* t-hafnium(IV) oxide, Cr substitutional on Hf: HSE06 hybrid DFT (remark: this method missed its lab check on levels) zero phonon line (electron capture at charge 0) 4.14 eV, relaxation energy (electron capture at charge 0) 2.16 eV, mean phonon energy (electron capture at charge 0) 63 meV, classical barrier to nonradiative capture (electron capture at charge 0) 0.45 eV, emission peak if radiative (electron capture at charge 0) 1.98 eV, emission width at 300 K (electron capture at charge 0) 0.95 eV
* dissociation of aqueous [HfCl2(OH)2(H2O)2] into H⁺ and [HfCl2(OH)3(H2O)]⁻: DLPNO-CCSD(T)/CBS//B3LYP-D4 plus ωB97M-V/SMD solvation with no outer waters and a literature proton hydration energy (remark: the same calculation in ωB97M-V/SMD missed its lab check; the method's mean absolute error on like measurements is 4.4 log units) pKa at 25 °C 4.4
* reaction MgClBr(g) + e⁻ → MgBr⁺(g) + Cl(g) + 2e⁻: CCSD(T)//ωB97X-D3(BJ) (remark: not checked against measurements) thermochemical threshold energy at 0 K 12.33 eV
* CO_ads on molybdenum (111): r2SCAN+rVV10//rev-vdW-DF2 (remark: the same calculation in rev-vdW-DF2 missed its lab check on binding energies) harmonic free energy of adsorption at 10 Pa (200 °C) -1.01 eV, harmonic free energy of adsorption at 10 Pa (300 °C) -0.77 eV, harmonic free energy of adsorption at 10 Pa (400 °C) -0.53 eV
* 4H-carborundum (P6_3mc), Ni at an interstitial site, total spin moment of 1 μB in the +1 charge state and 0 μB in the 0 charge state: HSE06 hybrid DFT mass-weighted displacement ΔQ between the charge states (+1/0) 1.24 amu^½ Å, largest displacement of an atom between the charge states (+1/0) 0.13 Å
* ruthenium in place of an tantalum atom in amorphous Ru50Ta50, average over sites: RPBE on r2SCAN geometries (remark: not checked against measurements; a learned potential made the glass; only 2 sites gave a value) substitution energy (against bulk Ru and bulk Ta) 0.26 eV
* clean 2×1 surface of pseudomorphic Ge0.875Sn0.125(001) with the Ge in-plane lattice parameter (in-plane strain −1.9%), reaction AsH3(g) → AsH2* + H* (dissociative adsorption) at the two atoms of one dimer (bare Ge and bare Ge), 2.56 nm² slab cell: RPBE//r2SCAN+rVV10 (remark: not checked against measurements; one random arrangement of the alloy) adsorption energy before reaction (negative if bound) -0.19 eV, reaction energy (from the separated reactants to the product) -0.99 eV
* clean Ru(0001) surface, full inhibitor layer of 1,2,4-triazole (bound by triazole → C2H3N3*), 1.57 nm² supercell, coverage of 3.8 molecules/nm²: r2SCAN+rVV10 diameter of the widest opening once the most weakly held molecule is removed 3.7 Å, fraction of the surface covered by the molecules' van der Waals spheres 0.89, diameter of the widest opening 1.8 Å, mean height of the molecules' top atoms above the surface 3.8 Å
* gas-phase oxidative addition Ru(chd)(CO)2 + NH3 → RuH(NH2)(chd)(CO)2, chd: 1,3-cyclohexadiene: ωB97X-D3(BJ) Hirshfeld charge on the Ru in the product 0.31 e
* amorphous InGaZnO4 quenched at 270 K/ps, Ga atom (bonded to 5 O; 2.71 Å from the defect) at interstitial H (charge +1; as a hydroxyl; nearest metals Ga at 2.5 Å, Zn at 2.5 Å, Ga at 2.7 Å, Ga at 3.4 Å and In at 3.4 Å): HSE06 on r2SCAN geometries (remark: such values missed their lab check; a learned potential made the glass) quadrupole coupling C_Q of ⁷¹Ga -10.2 MHz
* neutral aqueous hydrolysis of GeH3-H at the Ge–H bond, pure water, 3 explicit water molecules added, direct reaction, no adduct formed: r2SCAN-D4/SMD//B3LYP-D4 (remark: this method missed its lab check; ωB97M-V's barriers for Ge and SiGe are far above those from measured etch rates) Gibbs energy barrier at 25 °C (largest rise from the reactants or any minimum reached first) 165.5 kJ/mol, log10 of the Eyring rate per bond in s⁻¹ (25 °C, in pure water) -16.2
* amorphous Ta2O5 with 4.7 OH per nm², reaction O-H* + RuCpEt(CO)2 → O-Ru(C5H5)(CO)2* + C2H6 (RuCpEt(CO)2 = dicarbonyl(cyclopentadienyl)(ethyl)ruthenium), 1.27 nm² cell, gas at 10 Pa: transition-state theory on rev-vdW-DF2//r2SCAN+rVV10 (remark: this method missed its lab check on sticking probabilities; one patch of a glass that a learned potential made; the slab has a lower form) Arrhenius activation energy of the reaction from the adsorbed state (250 °C) 0.95 eV, log10 of the rate constant of the reaction from the adsorbed state in s⁻¹ (250 °C) 3.4, log10 of the reverse rate constant in s⁻¹ (250 °C) -1.5, log10 of the reaction probability per collision (250 °C) -6.5
* a free-standing (100) film of 8 cation layers cut from tetragonal (P42/nmc) ZrO2, indexed on a 3.6 × 3.6 × 5.2 Å cell, at +3% biaxial strain, bare: LDA on r2SCAN+rVV10 geometries (remark: not checked against measurements) energy of the equally strained crystal that it was cut from relative to the bulk monoclinic (P21/c) phase without strain 151.5 meV per cation
* bare TiN(100), ordered monolayer of the carboxylic acid C5H10O2 (R-COOH → RCOO* + ½ H2, R = butyl), 3.2 molecules per nm², 2 per cell: BEEF-vdW on rev-vdW-DF2 geometries (remark: not checked against measurements) reaction energy per molecule (from the uncoated surface and the gas, negative if favourable) -2.27 eV, work function of the uncoated surface 3.15 eV
* bare monoclinic WO3(001), ordered monolayer of the sulfonic acid C10H5F17O3S (R-SO3H → RSO3* + H*, R = 1H,1H,2H,2H-perfluorodecyl, H* on a surface anion), 1.84 molecules per nm², 1 per cell: optB88-vdW on rev-vdW-DF2 geometries (remark: this kind of calculation missed its lab check; such changes were mostly too negative; protons moved, so the layer isn't quite the equation's product) change in work function on coating (the step in the vacuum level, with no band bending) -0.67 eV
* H3PO4-assisted hydrolysis of the Si–O bond in the SiO2 cluster model Si(OH)2F-OSi(OH)3 in aqueous solution, extra explicit waters: 3, etchant: 1 M, mechanism: associative: ωB97M-V/SMD//B3LYP-D4 (remark: this method missed its lab check; the change with temperature is unreliable) Gibbs energy barrier at 80 °C (largest rise from the reactants or any minimum reached first) 63.0 kJ/mol, log10 of the Eyring rate per bond in s⁻¹ (80 °C, 1 mol/L of etchant) 3.6, Gibbs energy barrier at 160 °C (largest rise from the reactants or any minimum reached first) 82.7 kJ/mol, log10 of the Eyring rate per bond in s⁻¹ (160 °C, 1 mol/L of etchant) 3.0